harmonic transition-state theory on rev-vdW-DF2 predicts that the reaction IrCp(CO)2* → Ir(cyclo[CCHCHCHCH])(CO)2* + H* on Ir(111) (remark: this method missed its lab check on barriers) has a log10(k$_{1}$/s⁻¹), forward step, T = 200 °C of 7.1, a log10(k$_{1}$/s⁻¹), forward step, T = 300 °C of 8.2, a log10(k$_{1}$/s⁻¹), forward step, T = 400 °C of 9.0, a base-10 logarithm of the per-site reverse rate constant in s⁻¹ at 300 °C and unit coverages of 3.8 and a reactive sticking coefficient at 300 °C (log10) of 0.0.
r²SCAN-D4//ωB97X-D3(BJ) gives the gas-phase dissociative electron attachment e⁻ + HfCl2(OEt) → HfCl(OEt) + Cl⁻ (remark: not checked against measurements; the spin-orbit correction may lower a closed shell slightly too much) a thermodynamic threshold (T = 0 K) of 1.86 eV.